Calculated properties

InGaPAs (space group P3m1), (11-20) surface, 8.1 Å film; HSE06+D3(BJ); theoretical VBM–CBM gap 2.1 eV